Computed values

formula & space group & case & theory & remark & result \\
\hline
Ru6 adsorbed on NH₂-terminated α-cristobalite SiO₂(101) with 4.9 groups per nm² & - & lowest-energy geometry found, no chemical reaction with the support & HSE06+D3(BJ)//r²SCAN+rVV10 & the same calculation in r2SCAN+rVV10 missed its lab check; may include a change of the surface itself; an atom lies within the surface; includes the cost of raising sunken adatoms to the surface; the program warned about an electronic state; the surface is metastable, as it has a lower form & cluster binding energy per atom vs. separated adatoms on the surface (positive = bound) 1.52 eV \\
amorphous InGaZnO₄ & - & O atom (bonded to 2 In and 2 Ga; 3.41 Å from the defect) at an O vacancy (charge 0; the missing O was bonded to 3 In and 1 Zn; nearest metals In at 1.5 Å, In at 2.0 Å, In at 2.4 Å, Zn at 2.5 Å and Zn at 3.1 Å) & LAK on r²SCAN geometries & such values missed their lab check; a learned potential made the glass & ¹⁷O quadrupole coupling constant (C_Q) 2.31 MHz \\
substitutional Ta on one Si site 3.1 Å below the Si-terminated PtSi(011) surface & - & b < a < c setting & rev-vdW-DF2 & this method missed its lab check on pure metals & energy to replace one silicon atom with tantalum using the elemental solids as reservoirs 1.54 eV; ΔE_seg (this site minus the equivalent site at 5.1 Å depth) -0.33 eV \\
amorphous indium-zinc oxide (1:3 In:Zn) & - & O atom (bonded to 2 In and 2 Zn at 2.07 to 2.24 Å), defect-free quenched configuration #2 & HSE06 on r²SCAN geometries & such values missed their lab check; a learned potential made the glass & ¹⁷O quadrupole coupling constant (C_Q) -2.14 MHz \\
bulk Rh & Fm-3m & etch reaction Rh(s) + 3 HCOOH(g) → Rh(HCOO)3(g) + 1.5 H2(g) & rev-vdW-DF2//r²SCAN+rVV10 & only r2SCAN+rVV10 has a lab check's verdict & energy change of the overall reaction per etched atom 2.25 eV \\
wurtzite-structure (B4) CoO(0001) with 5.7 bridging OH per nm², standing in for the native oxide of cobalt & - & 1.40 nm² surface unit cell & HSE06-D3(BJ)//r²SCAN+rVV10 & - & highest occupied Kohn-Sham eigenvalue of the slab, measured from the vacuum level -5.26 eV; energy of the slab's lowest empty electronic level with the vacuum level at zero -2.65 eV \\
NO adsorbed on bare Ti-terminated TiN(111) & - & 1.08 intact molecules per nm² & RPBE & the slab's magnetism is unchecked & min. d(N–Ti), adsorbate N to surface Ti 1.93 Å \\
reaction of adsorbed Al(CH₃)₃Cl with adsorbed TiCl₃ to give adsorbed Al(CH₃)₂Cl and adsorbed Ti(CH₃)Cl₃ on Al-terminated γ-TiAl(110) & - & - & harmonic transition-state theory on r²SCAN+rVV10//rev-vdW-DF2 & the same calculation in rev-vdW-DF2 missed its lab check on barriers; the energy of spin polarization is rev-vdW-DF2's; the saddle is only one stage's, and another may be higher; DFT didn't follow the whole path; the slab's lower magnetic state isn't used & log10 of the site-normalized forward rate constant in s⁻¹ at unit coverages, 200 °C 12.1; log10 of the site-normalized forward rate constant in s⁻¹ at unit coverages, 300 °C 12.1; log10 of the site-normalized forward rate constant in s⁻¹ at unit coverages, 400 °C 12.1 \\
amorphous 2:2:1 indium-gallium-zinc oxide & - & O atom (neighbours Ga at 1.83 Å (which has 4 O), Ga at 1.87 Å (4 O), In at 2.32 Å (6 O)), defect-free, melt-quenched sample 1, broadened by 1 eV, energy scale aligned to the experimental peak of ZnO & r²SCAN with half a core hole & such values missed their lab check; a learned potential made the glass & photon energy at which the O K-edge absorption cross section first reaches 0.25 Mb 532.24 eV; center of mass of the O K-edge XAS spectrum between 528 and 548 eV 539.08 eV; O K-edge XANES peak energy (peak 1 of 3) 534.3 eV; absorption peak position E_peak at the O K edge (peak 2 of 3) 538.0 eV; O K-edge absorption peak energy (3rd of 3 peaks) 544.9 eV \\
thiophene adsorbed on Co(0001), with a full layer of H in fcc hollows & - & 1.19 intact molecules per nm² & rev-vdW-DF2 & not checked against measurements; at best metastable, as a reacted form is lower in r2SCAN+rVV10 & adsorption energy E_ads (negative = exothermic) -0.43 eV \\
clean W(110) & - & tetrakis(dimethylamido)hafnium adsorbed on a full inhibitor layer of p-toluidine (bound by toluidine → C7H8N* + ½ H2; 2.0 per nm²), less one molecule per cell,, 1.48 nm² surface unit cell & transition-state theory on optB88-vdW//r²SCAN+rVV10 & not checked against measurements; with estimated vibrations & common logarithm of k_des in s⁻¹ for the molecularly adsorbed species leaving intact at 150 °C 12.5 \\
(2×1)-reconstructed Si(100) surface with one H per dimer atom, of which 1.7 per nm² are then replaced with Cl & - & recoil ejection of Cl from the surface, chlorine at the very top of the slab, attached through 1 Cl–Si bond, recoiling perpendicularly outward, 0 K, 1.18 nm² cell & r²SCAN & this method missed its lab check on differences between elements' cohesive energies & frozen-geometry removal energy E_rem of neutral Cl 4.14 eV \\
Ta(NH₂)(HI)I₂(ads) → Ta(NH₂)I₂(ads) + HI(ads) on ε-TaN(101̄1) (N termination) & - & - & rev-vdW-DF2 & this method missed its lab check; the saddle is mainly another motion than the bond's breaking; further bonds break past the saddle & activation energy (Ea) relative to the adsorbed reactant state 0.07 eV \\
otherwise clean GaN(11-20) & - & reaction H2O(g) + CH3* → OH* + CH4(g) (exchange with a surface group; the molecule's H atom bonds to the surface group's C atom, and the rest of the molecule stays on the surface) at a surface Ga atom, hydrogen attached to an adjacent nitrogen atom, in-plane cell area 1.14 nm² & r²SCAN+rVV10 & the saddle covers only part of the step & zero-point energy correction to the activation barrier from the adsorbed state -0.13 eV; ZPE contribution to the barrier height measured from the separated reactants -0.02 eV \\
one Sb atom on substrate-free monolayer 1H-WSe₂ with an isolated O_Se point defect in the top Se sublayer & - & - & r²SCAN+rVV10 & this method missed its lab check & binding energy at the global-minimum site with respect to the free atom, positive if bound 0.39 eV; energy at the penetration transition state, referenced to the free atom 4.92 eV; energy relative to bulk Sb at its deepest site 2.40 eV; energy relative to bulk Sb at the transition state for passing through 7.71 eV; energy of the lowest-energy site referenced to the adatom on the pristine sheet -0.14 eV; energy relative to an adatom on the pristine sheet at the transition state for passing through 5.17 eV \\
gas-phase dissociative electron attachment e⁻ + BEtCl → BCl + C2H5⁻ & - & - & ωB97M-V//ωB97X-D3(BJ) & not checked against measurements & 0 K thermochemical threshold energy 2.78 eV \\